Calculated properties

Compound; Symmetry; Functional; Result
CsCl-type TaMo; -; r²SCAN; NN Ta–Mo separation 2.78 angstrom
HfCu₃Zn; No. 11; r²SCAN; "ε′(633 nm) -8.5; absorptive part ε2 of the complex permittivity for 633 nm light 18"
CoMnCr2O6; R3; r²SCAN+U shifted to the HSE06 gap; "ordinary refractive index at 589 nm 2.74; refractive index n in the crystallographic c direction at λ = 589 nm 2.76"
tetragonal Pr₂MoO₆; No. 142; r²SCAN; mh* (ab plane) 1.7 m0
CuAmOSe; P4/nmm; r²SCAN; average interband ε₂ between 800 and 2500 nm 5.3
Na₂Pd(SeO₄)₂; No. 2; r²SCAN; "hydrostatic pressure coefficient of the energy gap -6.5 meV/GPa; calculated V(dE_g/dV) 0.19 eV; calculated V(∂Eg^dir/∂V) 0.19 eV; bulk modulus 29.3 GPa"
Sr₅Zn₄Ga; No. 123; r²SCAN; "EFG Vzz (Ga) -2.99 ×10²¹ V/m²; EFG asymmetry parameter η at the Ga site 0.00; magnitude of e²qQ/h at the Ga site 12.4 MHz; Ga NQR frequency ν_NQR (highest line) 6.18 MHz"
CsCdPuSe₃; No. 63; HSE06; calculated band gap 2.2 eV